Calculated properties

At the r2SCAN level, trigonal N36Na11Zr24 (P-31m) shows a bulk elastic modulus of 133 GPa.
At the r²SCAN+rVV10 level, trigonal AgAsBr5Ca2Y (P3m1) shows a bulk elastic modulus of 22 GPa.
At the r²SCAN+rVV10 level, RbBaTaO4 (P4/nmm) shows a bulk elastic modulus of 100 GPa.
At the r2SCAN level, orthorhombic OsPReSi2 (Pbcn) shows a bulk elastic modulus of 247 GPa.